Simulation summary

Ti6GaPb (P-6m2), neutral Pb-on-Ti antisite (site 2 of 2), 24-atom cell, from the pure elements; r2SCAN meta-GGA (remark: doubtful: it includes the strain energy of another functional's geometry); defect formation energy 1.17 eV